Computed values

We ran r2SCAN on TiCuSi2 in P4/nmm and found that its net magnetic moment is 0.0 μB per atom.